Brittle cleavage along a (0001) sheet of Nb solutes occupying Ru lattice sites in ruthenium (P6_3/mmc, #194) (Γ_Nb = 3.95 nm⁻² (1 per 4 primitive 2D cells), cell charge q = 0, cleaved between atomic planes spaced by 2.13 Å) was studied in RPBE on rescaled r2SCAN geometries (remark: not checked against measurements), where its relaxed work of separation W_sep (both surfaces combined) equals 4.79 J m-2.
nickel (Fm-3m, #225) was studied in r2SCAN on rescaled PBEsol geometries (remark: not checked against measurements), where its area-normalised bulk conductance in the ballistic limit ([111] direction, 300 K) equals 1.61 ×10¹⁵ S/m².
The etch step (*GeH)(*Si)2Si(OH) + H2O(g) + H2O(g) → (*GeH)(*Si)Si(OH)2 + *SiH + H2O(g) (H2O breaking the Si-Si back bond, with a second H2O as the proton's relay) on slab of Si0.5Ge0.5(100) with OH and H bonded to the Si and Ge atoms of each dimer, respectively, on alternating sides of the row (1.22 nm² surface cell, reaction at Si breaking its 2.36 Å bond, initial-state bond distances 1.66 Å (O), 2.35 Å (Si), 2.36 Å (Si) and 2.47 Å (Ge)) was studied in HSE06-D3(BJ)//r2SCAN+rVV10 with a ωB97M-V cluster correction (remark: not checked against measurements; one random arrangement of the alloy), where its energy change on co-adsorbing the two unreacted molecules (negative means bound) equals -1.23 eV, its E_rxn (non-interacting products minus non-interacting reactants) equals -0.63 eV, its reaction energy before product desorption (relative to isolated reactants) equals -1.26 eV and its desorption energy E_des of the volatile product equals 0.63 eV.
the reaction Ta((CH3)3CN)(HN(CH3)2)(N(CH3)2)2(NH)* → Ta((CH3)3CN)(N(CH3)2)2(NH)* + HN(CH3)2* on N-terminated ε-TaN(10-11) was studied in optB88-vdW//rev-vdW-DF2 (remark: the same calculation in rev-vdW-DF2 missed its lab check; only an estimate, as no saddle converged), where its barrier height from the adsorbed reactant to the transition state equals 0.61 eV.
Within harmonic transition-state theory on optB88-vdW//rev-vdW-DF2, the NbCl5* → NbCl4* + Cl* step on Si-terminated NbSi2(10-12) at a N(CH3)2 precoverage of 3.3 nm⁻² (supercell area of 1.53 nm²) (remark: the same calculation in rev-vdW-DF2 missed its lab check on clean surfaces' barriers; the saddle has no imaginary mode on a rigid slab; the surface itself rearranges; the layer rearranges into a higher form than its reference, and a lower one may exist; the search may have missed a lower arrangement of the layer; may be too fast, as any rise to the separated fragments isn't counted) is found to have a log10 of the unblocked reaction probability per gas-surface encounter at 300 °C (no blocking by the layer) of 0.0.
the reaction cyclo[CH(SiH)CHCHCHCH]* → (Cp)* + SiH* on Si/Ti-terminated C54-TiSi2(131) (axes a < b < c) was studied in rev-vdW-DF2 (remark: not checked against measurements), where its ΔE of reaction with adsorbates at infinite separation equals -1.08 eV.
the gas-phase InF3···Ga(CH3)3 adduct formed prior to ligand exchange to In(CH3)F2 and Ga(CH3)2F (spin singlet) was studied in ωB97X-D3(BJ), where its r_In–F (bond cleaved in the reaction) equals 1.95 Å, its Mayer bond order of the reaction's scissile In–F bond equals 0.82, its r_Ga–C (bond cleaved in the reaction) equals 2.02 Å, its Mayer bond order of the reaction's scissile Ga–C bond equals 0.85, its r(In–C) for the bond made in the reaction equals 2.47 Å and its bond order (Mayer) of the In–C bond formed on going from reactants to products equals 0.40.
Within PBEsol ΔSCF on r2SCAN+rVV10 geometries, an F atom (in a molecule with no bond to the surface; bonded to Br; accepting 2 H bonds from O; one of 2 alike) of intact adsorbed BrF3 on α-cristobalite SiO2(101) slab with single (Q3) silanols at a coverage of 4.9 nm⁻² (surface concentration Γ = 0.61 nm⁻²) (remark: not checked against measurements) is found to have a F 1s chemical shift referenced to F bonded to Br in gas-phase BrF3 (F–Br 1.83 Å) of -1.24 eV.
An In atom (neighbours O at 2.03, 2.18, 2.19, 2.20, 2.23 and 2.28 Å; nearest metal Ga at 3.11 Å; 4.41 Å from the defect) at an O vacancy with one H 3.7 Å away (charge 0; as H on metal; the missing O was bonded to 2 In and 1 Ga; the metals nearest to the vacant site are In at 2.0 Å, Zn at 2.2 Å, Zn at 2.6 Å, Zn at 2.7 Å and Ga at 2.9 Å) in amorphous phase of InGaZnO4 (270 K/ps quench) was studied in LAK on r2SCAN geometries (remark: a learned potential made the glass; it may ionize in a larger cell), where its s-channel spin population in the atom's projector augmented-wave sphere equals 0.003 electrons, its p-projected spin density integrated over the atomic PAW sphere equals 0.002 electrons and its d component of the site-projected spin magnetisation (PAW sphere) equals 0.000 electrons.
Mg replacing Sb (Mg_{Sb}) in orthorhombic antimony trisulfide (substitutional on Wyckoff letter c (multiplicity 4), sulfur coordination number 6, mean neighbour distance 2.84 Å) was studied in r2SCAN+rVV10 with HSE06 band edges (remark: this method missed its lab check), where its E(+/-) - E_VBM equals 0.49 eV and its E_CBM - E(+/-) equals 1.33 eV.
An ordered monolayer of the alkyne C8H6 (R-C≡CH → RCC* + ½ H2, R = phenyl) on bare Ta(110) (5.21 molecules per nm², 2 per cell) was studied in r2SCAN+rVV10 on rev-vdW-DF2 geometries (remark: not checked against measurements), where its reaction energy per molecule relative to the uncoated surface and gas-phase molecules (negative = favorable) equals -4.26 eV and its substrate work function before coating equals 5.00 eV.
Within r2SCAN ΔSCF, a metal with a share of the trapped electrons at an O vacancy (charge 0) in amorphous In-Ga-Zn-O (In:Ga:Zn = 2:1:2) (remark: not checked against measurements; a learned potential made the glass; some sites may ionize in a larger cell) is found to have an average In 3d chemical shift for indium bonded to 5 O (5 sites, relative to the mean indium binding energy in the defect-free film) of -0.36 eV.
One impact of a neutral 15 eV Ar atom on clean Si(100)-p(2×2) (buckled dimers) + 13.5 F/nm² (incident along the normal, aimed at a point 0.1 Å from the highest atom, which is F, on a line that passes 0.10 Å from F 1.0 Å above the top and 1.01 Å from Si 0.2 Å below the top, slab at 0 K) was studied in PBEsol molecular dynamics (remark: not checked against measurements; one trajectory, not a mean), where its maximum depth d_max of Ar below the topmost host atom (negative above it) equals -0.65 Å and its greatest recoil energy of any of the slab's atoms equals 10.06 eV.
La in solid solution in niobium trialuminide (I4/mmm, #139) (Δμi ≤ 0 and vacancy E_f ≥ 0 as the only bounds on the rich limits, no limits from other compounds) was studied in PBEsol on r2SCAN geometries (remark: the same calculation in r2SCAN missed its lab check), where its equilibrium activation energy for diffusion by the Al vacancy mechanism, relative to its most stable site (Nb-rich limit) equals 3.10 eV and its equilibrium activation energy Q for diffusion via Al vacancies in the Al-rich limit, measured from its lowest-energy site equals 5.65 eV.
The band of the C-C stretch of CH bonded to two C and Ru (the higher in wavenumber of 2 such; 2 modes per cell) at the reacting site after the step RuCp2 → Ru(C5H5)* + C5H5* on pristine Ir(111) (1.0 nm² surface cell) was studied in r2SCAN+rVV10 (remark: such values missed their lab check in r2SCAN+rVV10; the product may have lower forms), where its intensity-weighted ⟨ν̃_harm⟩ equals 1372 cm^-1 and its harmonic wavenumber after deuteration (H → D) equals 1339 cm^-1.
An In atom (bonded to 5 O; 3.11 Å from the defect) at an O vacancy (charge 0; the missing O was bonded to 3 In; nearest metals In at 1.7 Å, In at 2.1 Å, In at 2.5 Å, In at 3.1 Å and In at 3.1 Å) in amorphous In-Ga-Zn-O (In:Ga:Zn = 4:1:1) was studied in DFT-r2SCAN (remark: such values missed their lab check, which had only other elements; a learned potential made the glass; it may ionize in a larger cell), where its ¹¹⁵In NMR quadrupolar coupling parameter C_Q equals 301 MHz and its η (EFG) equals 0.60.